Simulation summary

H-terminated Si(111) (one H per top Si atom) with 2.6 H per nm² replaced by F, reaction H(surface) + 1/2 F2(g) → F(surface) + 1/2 H2(g), 1.15 nm² surface cell by r2SCAN+rVV10 (remark: this method missed its lab check on metals) => coverage-averaged reaction energy, 0 → this coverage -3.83 eV
bare α-Al2O3 (0001) substrate, C atom (in CF; bonded to F, and to O and Al of the surface) of reacted CF2 (split into CF (on Al and O) and F (on Al)), surface concentration Γ = 0.73 nm⁻² by r2SCAN ΔSCF on r2SCAN+rVV10 geometries (remark: its lab check passed, but had no case like this; other products may be lower; less sure, as electrons probably drifted into a level that the hole pulls down) => C 1s XPS peak position on a binding-energy scale zeroed at the adsorbate-free surface's vacuum level and calibrated with one measured line 293.77 eV
gas-phase dissociation Te(OMe)2⁻ → Te(OMe) + OCH3⁻ by ωB97M-V//ωB97X-D3(BJ) (remark: not checked against measurements) => dissociation energy (T = 0 K) 1.99 eV
pristine GaN(10-10) after adsorption of 9.1 HCl/nm², 0.99 nm² surface cell by r2SCAN+rVV10 (remark: a rebuilt layer, which a real surface needn't reach) => highest occupied state of the slab's upper half relative to the vacuum level -7.56 eV, conduction band minimum of the slab's upper half relative to vacuum -4.84 eV
wurtzite-type AlN with scandium on 33.3% of the cation sites, filling adjoining basal planes sequentially, stress: 0, cell: Al32Sc16N48, polarization switching: homogeneous, path: via layered hexagonal by r2SCAN (remark: not checked against measurements) => energy barrier to polarisation reversal, ΔEb 104.4 meV per formula unit, relative energy of the reversed state (initial state = 0, dopants not redistributed) -6.5 meV per formula unit
silicon on the Ru sublattice at the Σ3 (112)[1-10] symmetric tilt grain boundary in RuAl with the CsCl structure, 1.15 at/nm² of solute by r2SCAN + Landauer transport (remark: this method missed its lab check on pure metals' clean boundaries; may not be converged) => solute-induced increase in specific grain boundary resistance 0.231 fΩ m², area-specific resistance 0.886 fΩ m², electron reflection coefficient R (mean) 54.7 %, areal Landauer conductance 0.6171 ×10¹⁵ S/m²
Pca2₁ HfO2 with Ce on 12.5% of cation sites, the dopants filling neighbouring cation planes one after another along b, Hf28Ce4O64 supercell, cell shape and volume relaxed to zero stress by r2SCAN+rVV10 => crystal density 10.009 g cm⁻³, effective polar optical phonon frequency 289 1/cm
bare Mo(110), ordered monolayer of the alkyne C12H5F17 (R-C≡CH → RCC* + ½ H2, R = 1H,1H,2H,2H-perfluorodecyl), 2.86 molecules per nm², 1 per cell by optB88-vdW on rev-vdW-DF2 geometries (remark: this kind of calculation missed its lab check; such changes were mostly too negative; noisy by about 0.05 eV) => coating-induced work function change 0.48 eV
(110) face of bare tungsten, ordered monolayer of the carboxylic acid C7H6O2 (R-COOH → RCOO* + ½ H2, R = phenyl) by rev-vdW-DF2 (remark: not checked against measurements; a small difference, which magnifies errors; at one density or more, a carboxylate has bent over, and binds through its carbon too) => ΔE per added molecule (3.54 → 4.04 molecules/nm², ΔE < 0 favorable) -1.9 eV
monoclinic ZrO2 (P21/c), interstitial N, charge 0, spin 1/2, about C1 symmetry, nucleus: Zr with 7 O at 2.08 to 2.32 Å and 1 N at 2.22 Å, 2.22 Å from the atom with the most spin by HSE06 (remark: this charge is never the stable one; the isotropic part lacks core polarization) => ⁹¹Zr dipolar hyperfine term T (A∥ = a_iso + 2T) -0.20 MHz
Ta(NH)F3 adsorbed on the N-terminated (10-11) surface of ε-TaN by rev-vdW-DF2 => net atoms-in-molecules (AIM) charge of the adsorbate -0.76 e, ΔΦ upon adsorption (1 adsorbate per 1.12 nm²) 0.68 eV, highest-frequency harmonic mode of the adsorbate 3310 1/cm
antiparallel bilayer of MgCl2 on H-MoTe2 in AbA CbA stacking, site order bottom to top, uppercase = anion, coherently strained layers by optB86b-vdW (remark: not checked against measurements) => valence-band maximum (VBM) vs. vacuum above the slab -4.892 eV, E_CBM w.r.t. the vacuum above the top surface -3.821 eV
orthorhombic intermetallic ZrAl (Cmcm), Al-rich by 0.2 at.% by PBEsol + transition-state theory with r2SCAN vibrations (remark: the same calculation in r2SCAN missed its lab check on diffusion in compounds; a lower path may exist) => Ea(Df.u., ∥ c, 300 °C) for net transport of whole formula units, non-tracer 3.69 eV, common logarithm of the c-axis net-transport diffusivity (not the tracer value) of whole formula units in cm²/s at 100 °C -52.2, common logarithm of the c-axis net-transport diffusivity (not the tracer value) of whole formula units in cm²/s at 300 °C -35.2, common logarithm of the c-axis net-transport diffusivity (not the tracer value) of whole formula units in cm²/s at 400 °C -30.3
monoclinic IGZO (P2/m), gallium-site aluminum, Ga and Zn ordered in rows, charge 0, Cs symmetry, local vibrational mode: the only one, mainly a stretch of O-Al by r2SCAN (remark: its lab check passed, but had no case like this; may lie within the host's longitudinal optical band) => mode frequency (harmonic) 714 1/cm
α-cristobalite SiO2(101) with 4.9 Si-H per nm², recoil ejection of O from the surface, individual trajectory of oxygen recoiling perpendicularly outward from 1.34 Å below the slab's highest atom, initial kinetic energy 12.53 eV, 2 O–Si bonds to the surface, 0 K, 1.63 nm² cell by r2SCAN molecular dynamics => displacement of O along the outward surface normal after 4.49 fs 0.54 Å, displacement of O along the outward surface normal after 9.61 fs 1.07 Å, displacement of O along the outward surface normal after 15 fs 1.51 Å, displacement of O along the outward surface normal after 23.51 fs 2.01 Å, displacement of O along the outward surface normal after 34.95 fs 2.51 Å, displacement of O along the outward surface normal after 51.24 fs 3.00 Å
cubic intermetallic Zr3Al (Pm-3m), jump of one host Zr atom into a neighboring Zr vacancy, jump distance 3.1 Å, fractional displacement (0.5, 0, 0.5) by RPBE + a wind-force scattering model (remark: the same calculation in r2SCAN missed its lab check; its sign is often wrong in transition metals) => electron-wind coefficient K = Z*_wind ρ for current along the jump (negative for a push along the electron flow) 186 μΩ cm